Computed values

tetragonal scheelite bismuth vanadate
functional: BSE on r2SCAN
linear dichroism in O K-edge XAS: 0.69 Mb
BSE depth of the lowest-energy O K-edge XAS peak below the CBM: 1.3 eV